DFT results

formula  case  theory  remark  result
CH2 on a free-standing MoS2 monolayer  coverage 0.72 per nm², intact  r2SCAN+rVV10  not checked against measurements  adsorption energy (negative if bound) -1.78 eV
aniline adsorbed on bare anatase TiO2(101)  coverage 0.86 per nm², intact  ωB97M-V//r2SCAN+rVV10  -  adsorption energy (negative if bound) -1.55 eV
SiF4 adsorbed on bare InP(110)  coverage 0.68 per nm², intact  HSE06-D3//r2SCAN+rVV10  the same calculation in r2SCAN+rVV10 missed its lab check  adsorption energy (negative if bound) -0.47 eV
Hacac adsorbed on Al/Ir-terminated IrAl(110)  Hacac: acetylacetone (enol)  optB88-vdW//rev-vdW-DF2  the same calculation in rev-vdW-DF2 missed its lab check  adsorption energy E_ads (negative = bound) -1.54 eV; formation energy w.r.t. CH4(g) + H2O(g) + H2(g) 3.69 eV
SF6 on the bare AlN(10-10) surface  coverage 1.08 per nm², intact  ωB97M-V//r2SCAN+rVV10  not checked against measurements; at best metastable, as a reacted form is lower in r2SCAN+rVV10  adsorption energy (negative if bound) -0.41 eV
HCN adsorbed on Ru(0001) precovered with 5.9 N per nm²  1.02 nm² cell  rev-vdW-DF2  this method missed its lab check on clean surfaces  adsorption energy E_ads (negative = bound) -1.21 eV; change in adsorption energy relative to the clean surface (positive = weaker binding) 0.84 eV
atomic Cl adsorbed on fluorinated MgO(111), with 13.1 bridging F per nm²  coverage 1.09 per nm²  ωB97M-V//r2SCAN+rVV10  not checked against measurements  adsorption energy (negative if bound) -0.06 eV; adsorption energy relative to ½ Cl2 1.19 eV
AlHMe2 adsorbed on bare NiSi(010), in the setting Pnma, whose b is the shortest axis  coverage 0.89 per nm², intact  r2SCAN+rVV10  not checked against measurements; partly dissociated, with a bond stretched by over 18%; the thin slab distorts; counts from the monomer, though the vapour can be largely dimers; the surface is metastable, as it has a lower form; at best metastable, as a reacted form is lower in r2SCAN+rVV10  adsorption energy (negative if bound) -2.20 eV